Computed values

PbCdSe2 [P4/mmm] by LDA => density of electronic states g(E) within roughly 0.4 eV on either side of the Fermi level 0.171 states/eV per atom
AsIn3PSb [Imm2], (010) surface plane, 4.4 Å slab by TPSS => E_vac − E_VBM 4.76 eV
AlGaIn4N6 [P3m1], neutral V_In (site 3 of 4), 36-atom simulation cell, with respect to the elemental phases by PBE (remark: doubtful: it includes the strain energy of another functional's geometry) => ΔE_f 5.39 eV
Sn2GeSi [Cm], (010) surface, 8.2 Å film by PBEsol => surface energy 0.66 J/m²
FeCoNi, (010) film, about 9 Å thick (on the ordered crystal's own axes), with Mn for the outermost Fe by r2SCAN => work function Φ 4.37 eV
Co2HfSi2 [I4/mmm], (100) surface plane, 7.5 Å slab by PBE => avg. NN distance r_NN 2.338 Å, distance between the top and bottom atomic planes of the slab 5.913 Å, closest atom–atom distance 2.200 Å
GeSb2Se2Te2, neutral Te-on-Se antisite (3-fold site) in a sheet, 28-atom cell by PBE (remark: doubtful) => electron affinity χ 5.20 eV
HfSSe [Cm], sheet, 1 layer by MACE-MPA-0+D3(BJ) (machine-learned potential) => cleavage energy E_cl 0.43 J/m²
rutile TiO2 [P42/mnm], (001) surface, 5.9 Å film by PBE+U => computed band gap E_g 3.06 eV; vs lab value: bulk TiO2 (rutile, P42/mnm): band gap = 3.1 eV (nominal reported gap)
MoSTe3W [Cm], 2D sheet, layer count 1 by vdW-DF-cx (remark: doubtful) => E_vac − E_VBM 5.25 eV
Ga2LiRu, (110) slab, ≈11 Å thick, Ga → Ge substitution at the outermost Ga sites by RPBE => computed band gap E_g 0.00 eV
GeSn [R-3m], Ga_Sn, site fraction 1/14 by PBEsol => lattice parameter along the a axis 4.286 Å, cell parameter along the c axis 21.19 Å, average distance from the dopant site to its 4 nearest neighbors 2.522 Å, lattice volume change on a per-atom basis -1.718 %
MnFeNi2 [I-4m2] by PBE => density of electronic states g(E) within roughly 0.2 eV on either side of the Fermi level 0.757 states/eV per atom, average v_F 2.927 10⁵ m/s, spin polarization P close to the Fermi level -32.86 %, largest atomic spin magnetic moment 3.255 Bohr magnetons
O3-NaO2Ru, (11-20) surface plane, 4.7 Å slab by PBE (remark: doubtful) => largest atomic spin magnetic moment 0.961 Bohr magnetons
Se5Ta2Te3W2 [P3m1], P_Se (site 2 of 5), site fraction 1/15 by PET-OMAD-S (machine-learned potential) (remark: doubtful: it includes the strain energy of another functional's geometry) => substitution energy E_sub 1.25 eV
O6Sr2TiZr [Fm-3m] by PBE => one-third of the trace of the high-frequency dielectric tensor 5.305, directionally averaged long-wavelength refractive index 2.303, birefringence Δn (n_e − n_o) 0.000